Crystal; Method; Magnetization M [μB per atom]; observed
bcc cobalt; DFT (PBE); 1.8; saturation moment per atom 1.41 μB (bcc)